Calculated properties

Compound  Functional  Remark  Result
gas-phase abstraction Si(CH3)3(N(CH3)2) + O → Si(CH2)(CH3)2(N(CH3)2) + OH  r2SCAN-D4//ωB97X-D3(BJ)  the same calculation in ωB97M-V missed its lab check on activation energies; the saddle lies below the separated products  activation enthalpy at 298 K (from separated reactants, triplet path) -33.3 kJ/mol
gas-phase abstraction dicarbonyl(ethylcyclopentadienyl)rhodium + CH3 → Rh(cyclo[C(CHCH3)CHCHCHCH])(CO)2 + CH4  ωB97M-V//ωB97X-D3(BJ)  this method missed its lab check on activation energies  activation enthalpy at 298 K (from separated reactants, doublet path) 37.2 kJ/mol
protolytic elimination of HF from Mo(OH)3F3 + H2O to form Mo(OH)4F2 in the gas phase  ωB97M-V//ωB97X-D3(BJ)  this method missed its lab check on activation energies  activation enthalpy at 298 K (from separated reactants, singlet path) 39.2 kJ/mol
protolytic elimination of HBr from SiBrI3 + HI to form SiI4 in the gas phase  PW6B95-D3(BJ)//ωB97X-D3(BJ)  the same calculation in ωB97M-V missed its lab check on activation energies  activation enthalpy at 298 K (from separated reactants, singlet path) 157.8 kJ/mol